rhombohedral Ce3 Cr1 Rb3 Se8 [R$\bar{3}$m] by r2SCAN+rVV10 → spin polarization of the current 100 %
antiperovskite Rb$_3$OBr by r2SCAN+rVV10 → K$_0$ 21 GPa
KSrLaCl6 [P-31c] by r2SCAN+rVV10 → occupied Cl 3p band center relative to the valence band maximum -0.85 eV
tetragonal La1 Ru1 Si3 [I4mm] by r2SCAN → L* value 79, a* 0.00, b* 5, chroma (C*$_{ab}$) 5